Computed values

formula & system & theory & remark & result \\
\hline
Ta(CH3O)N* dissociation into Ta(CH3O)* and N* on the N-terminated ε-TaN(10-11) surface & - & RPBE//rev-vdW-DF2 & this method puts whole depositions too far uphill & reaction energy with each species adsorbed separately 0.80 eV \\
solid Pb(acac)2 & molecular crystal, space group P21/c, 4 formula units per primitive cell & PBE0-D4//rev-vdW-DF2 & the same calculation in rev-vdW-DF2 missed its lab check on differences between like compounds & electronic energy change on sublimation (no vibrational terms) 120.7 kJ mol⁻¹; solid-to-gas enthalpy change at 298 K 116.3 kJ mol⁻¹; dispersion component (D4) of the static energy of sublimation 120.9 kJ mol⁻¹ \\
the gas-phase dissociative electron attachment e⁻ + nPrSH → CH3CH2CHSH + H⁻ & parent molecule: 1-propanethiol & PBE0-D3(BJ)//ωB97X-D3(BJ) & not checked against measurements & reaction threshold energy from thermochemistry at 0 K 3.22 eV \\
Al-doped polar orthorhombic ZrO2 (Pca2₁) with Al on 6.25% of cation sites and charge-compensating vacancies on 1.56% of O sites & fully relaxed, one Zr30Al2O63 SQS, lowest unconstrained polarization switching pathway found for 32 f.u. & r²SCAN & not checked against measurements & polarization switching barrier 22.1 meV per formula unit \\
an extra N atom in amorphous MoN & mean over cells, without zero-point energy & PBEsol on rescaled r2SCAN geometries & not checked against measurements; the glass itself settled at a saddle, which makes this unsure; one hop may have a higher saddle; the chain of hops may not join up in DFT; leaves out a cell with no converged saddle; exchange with the host's own atoms wasn't searched, and may be easier; for H in metallic glasses such barriers are mostly above the measured ones; a learned potential made the glass & activation energy for permeation per atom relative to N2 gas 1.69 eV \\
α-In2Se3-type monolayer of Ga2Se3 in its polar form & the polar form is taken with its fourfold metal below and sixfold above, doped by two symmetric gates, carriers at 300 K, atoms held fixed & LDA & not checked against measurements; rough if the carriers fill a light pocket & electron chemical potential referenced to the valence band maximum (VBM) at a hole density p2D = 10×10¹³ cm⁻² -70 meV; electron chemical potential referenced to the valence band maximum (VBM) at a hole density p2D = 3×10¹³ cm⁻² -4 meV; electron chemical potential referenced to the valence band maximum (VBM) at a hole density p2D = 1×10¹³ cm⁻² 34 meV; Fermi-level offset EF − Ec at an n-type sheet carrier concentration of 1×10¹³ cm⁻² 51 meV; Fermi-level offset EF − Ec at an n-type sheet carrier concentration of 3×10¹³ cm⁻² 117 meV \\
AlN(10-10), with one F on each top Al and one H on each top N, after replacing 2.2 N per nm² by 3 F each & periodic surface cell, 0.93 nm² in area & r2SCAN+rVV10 & a rebuilt layer, which a real surface needn't reach & VBM of the upper half of the slab vs. vacuum -7.33 eV; LUMO energy of the top half of the slab with respect to the vacuum level -3.28 eV \\
amorphous 1:3:6 indium-gallium-zinc oxide & Zn atom (neighbours O at 1.90, 1.97 and 1.98 Å; nearest metal Ga at 2.79 Å; 1.99 Å from the defect) at an O vacancy (charge +1; the missing O was bonded to 1 Ga and 3 Zn; nearest metals Ga at 1.6 Å, Zn at 2.0 Å, Zn at 2.0 Å, Zn at 2.6 Å and Zn at 3.5 Å) & LAK on r2SCAN geometries & not checked against measurements; a learned potential made the glass; the isotropic part lacks core polarization; this form is never the stable one in HSE06 & isotropic part of the ⁶⁷Zn hyperfine interaction 67.0 MHz; smallest-magnitude principal value of the ⁶⁷Zn hyperfine tensor 55.3 MHz; ⁶⁷Zn hyperfine tensor eigenvalue of second-largest magnitude 63.1 MHz; ⁶⁷Zn HFC tensor principal value of greatest magnitude 82.7 MHz \\